First-principles data

1. W4SSe7 (P3m1), +1.6% biaxial strain in the (0001) plane: rev-vdW-DF2 electron effective mass 0.47 mₑ
2. inverse spinel Mg2SnO4 (Imma), +1.5% [010]/[001] shear strain: DFT-PBE electron effective mass 0.30 mₑ
3. Cu2WS2Se2, 2D sheet, biaxially strained in plane by +0.8%: DFT-PBE (remark: doubtful: the differences between the cells may be largely numerical noise or rounding) electron effective mass 1.19 mₑ
4. ordered Hf0.25Zr0.75O2 (Pmm2), (100)-plane biaxial strain: +2.4%, cell clamped out of plane: DFT-PBEsol electron effective mass 0.82 mₑ
5. ferroelectric LiNbO3: DFT (LDA) (remark: doubtful) electron effective mass 1.32 mₑ
6. Sn2SeO3 (R-3m): DFT-PBEsol electron effective mass 0.26 mₑ
7. PbO, 2D sheet: GLLB-SC electron effective mass 0.37 mₑ
8. GeBiSbS4 (R3m), +2% (0001) biaxial strain: rev-vdW-DF2 (remark: doubtful: the gap is so narrow that the bands may be inverted) electron effective mass 0.77 mₑ
9. Ga2SeS (P63mc): PBE+D3 electron effective mass 0.15 mₑ
10. MgZnAl4O8 (F-43m): DFT-PBE electron effective mass 0.35 mₑ
11. Na2PdC2 (P-3m1), 10 GPa: rSCAN electron effective mass 0.19 mₑ
12. ordered Ga0.5Al1.5O3 (R3): MS2 electron effective mass 0.37 mₑ
13. ordered AlP0.25As0.75 (Pmm2): DFT-r2SCAN electron effective mass 0.30 mₑ
14. Ag3Cu2Cl5 (C2/m): DFT-PBEsol electron effective mass 0.37 mₑ
15. NaNO2 (Imm2), under uniaxial strain of +1% in the [010] direction: DFT-PBE electron effective mass 3.14 mₑ
16. Ga3AlAs4 (Pmm2), -2% biaxial strain in the (100) plane: DFT-PBEsol (remark: doubtful) electron effective mass 0.14 mₑ
17. ordered PbZr0.5Ti0.5O3 (R3m), -1% (0001) biaxial strain: mBJ electron effective mass 1.64 mₑ
18. ordered K0.5Na0.5LiSe (P4mm): SCAN electron effective mass 0.29 mₑ
19. PbSnS2 (R3m): AM05 electron effective mass 0.39 mₑ
20. LaOH (Fddd), 12 GPa: DFT-PBEsol electron effective mass 0.49 mₑ
21. In2Si2O7 (C2/m), +2% (001) biaxial strain: DFT-PBEsol electron effective mass 0.34 mₑ
22. SnPtS4 (P2/m): LDA (VWN) electron effective mass 0.43 mₑ
23. Be3ZnO3Se (Pm), under uniaxial strain of +1.5% in the [100] direction: DFT-PBE electron effective mass 0.38 mₑ
24. Na2LaYO4 (C2/m), under uniaxial strain of -3% in the [100] direction: DFT-r2SCAN (remark: doubtful) electron effective mass 1.10 mₑ
25. ordered PbSe0.5Te0.5 (Pm), +1.5% (010) biaxial strain: DFT-r2SCAN electron effective mass 0.20 mₑ
26. Cd2SnGeO6 (R3), +0.8% biaxial strain in the (0001) plane: DFT (LDA) electron effective mass 0.14 mₑ
27. Na2CuSi2O6 (P21/c): DFT-PBE (remark: doubtful) electron effective mass 7.18 mₑ
28. CsSnCl3 (Pm-3m), lattice fixed to that of CsGeCl3: RPBE electron effective mass 0.13 mₑ
29. Ba2ZrPbO6 (P4/mmm), +0.5% (110) biaxial strain: DFT-PBEsol electron effective mass 0.29 mₑ
30. rutile TiO2, +1.8% [110]/[001] shear strain: AM05 (remark: doubtful) electron effective mass 0.82 mₑ; vs observed: unstrained TiO2 (anatase, I41/amd): electron mass = 1 m_e (smallest effective mass, slightly oxygen-deficient)
31. MgAl2SnO6 (R32), 4 GPa: SCAN electron effective mass 0.37 mₑ
32. In4TeSe2S, sheet: DFT-PBE electron effective mass 0.20 mₑ